First-principles data

* Ag1 In1 Pd1 Rh1(1 1 0) surface (F-43m), 4.5-Å-thick slab: r2SCAN meta-GGA mean distance to the nearest neighbour 2.710 Å, distance between the film's outermost nuclei 2.723 Å, shortest distance between two atoms 2.688 Å